PET-OMat-S (machine-learned potential) predicts that ZnSc4As4S (space group R3m) has a volume per atom of 27.1 Å³ per atom.
optPBE-vdW predicts that InSbS4 (space group P2/m) (-0.5% axial strain in the [010] direction) has a volume per atom of 24.1 Å³ per atom.